First-principles data

With HSE06, we obtain for the (100) surface plane of Pt5Cu2Ga in Pbam, No. 55 (d_slab = 8.1 Å) a computed band gap of 0.00 eV. Calculations on a neutral H interstitial in SrFeO2Cl in C2/m (30-atom cell) with PBEsol (remark: not the ground state) yield a density of states within about 0.4 eV of the Fermi level of 0.395 states/eV per atom, a spin polarisation near the Fermi level of -53.86 %, a net spin moment of the cell of 23.06 μB and a largest spin moment on one atom of 3.420 μB. With vdW-DF3-opt2, we obtain for the (100) surface plane of Ir3Zn in I4/mmm, No. 139 (d_slab = 3.8 Å) (remark: doubtful: it includes the strain energy of another functional's geometry) a surface energy of 2.51 J/m². Calculations on the (110) surface of Sc5PdNi4 in P4/mmm (8.9 Å film) with r2SCAN yield a work function of 3.52 eV. Calculations on the point defect Pb_Ga in LaIr2Ga2 in I4/mmm, No. 139 (1-in-10 replacement) with PBEsol yield a density of states within about 0.4 eV of the Fermi level of 0.471 states/eV per atom. With MACE-MPA-0 (machine-learned potential), we obtain for the neutral point defect V_W in B2 W0.5Mo0.5 (in the tungsten-rich limit, using a cell of 32 atoms) a formation energy of 3.04 eV. Calculations on ordered Rb0.5K0.5N3 in I422, No. 97 with PET-OMat-S (machine-learned potential) yield a shear modulus (Hill average) of 9.27 GPa, a Young's modulus (Hill average) of 23.74 GPa, a highest zone-centre vibration of the computed cell of 2133 cm⁻¹, an energy of mixing from KN3 and RbN3 in the I4/mcm structure of 3.867 meV/atom, a Poisson's ratio (Hill average) of 0.281 and a longitudinal speed of sound in a polycrystal of 3.617 km/s. Calculations on MgCdHg3S5 in R3m with PET-OMAD-S (machine-learned potential) (remark: without LO-TO splitting) yield a highest zone-center phonon frequency of 353 cm⁻¹. With PBEsol, we obtain for H substituting for O (4-fold site) in YVO3 in Pnma (1 in 24) a density of states within about 0.4 eV of the Fermi level of 0.454 states/eV per atom, a spin polarisation near the Fermi level of 94.37 %, a net spin moment of the cell of 17 μB and a largest spin moment on one atom of 1.644 μB. With AM05, we obtain for the (11-20) surface plane of MgCuAs in P3m1, No. 156 (d_slab = 6.2 Å) an electron affinity of 4.06 eV. With r2SCAN, we obtain for the point defect Pd_Cu in CaCu2Ga3 in P6/mmm, No. 191 (1-in-12 replacement) a density of states within about 0.4 eV of the Fermi level of 0.258 states/eV per atom. With PBEsol+D3(BJ), we obtain for ordered Ba0.5Sr1.5GeAs2 in P2_1, No. 4 an energy of mixing from Ba2GeAs2 and Sr2GeAs2 in the P21/c structure of 6.419 meV/atom. With optB88-vdW, we obtain for the point defect Ni_Pt (site 1 of 4) in Mg2ZrPt9 in P4/mmm, No. 123 (1-in-18 replacement) (remark: doubtful: it includes the strain energy of another functional's geometry) a substitution energy of 0.56 eV. Calculations on Ca6GaAl in I4/mmm with HSE06 yield a density of states within about 0.2 eV of the Fermi level of 0.562 states/eV per atom. With PBEsol, we obtain for CoAu3Ni3 in Imm2, No. 44 a net magnetic moment of 0.44 μB per atom. Calculations on the point defect Cd_Al (site 1 of 4) in Ti5Mo3Al4N4 in P3m1, No. 156 (25% Cd substitution) with PBEsol yield a density of states within about 0.4 eV of the Fermi level of 0.586 states/eV per atom.